MgTcF6 (R-3), at 10 GPa
functional: DFT (PBEsol)
cell volume per atom: 10.6 Å³ per atom

Ti2MnCoSb2 (R3m)
functional: SevenNet-0 (machine-learned potential)
formation energy: -0.46 eV atom⁻¹

WCu3 (Pmmn), on the lattice of TiCu3
functional: BEEF-vdW
calculated VBM–CBM gap: 0.00 eV

cubic CsRbCu2H4 (No. 216)
functional: r²SCAN-L
cell volume per atom: 15.4 Å³ per atom